According to PBEsol on HSE06 geometries, substitutional Co (Co_Si) in Si (charge 0, spin 1/2, about C3v symmetry, nucleus: Si with 4 Si at 2.34 to 2.36 Å, 3.91 Å from the atom with the most spin, mean of 3 alike) (remark: not fully relaxed; another electronic state than HSE06's; may be spin-contaminated) has a spin density integrated over the atom's Voronoi cell of 0.030 electrons.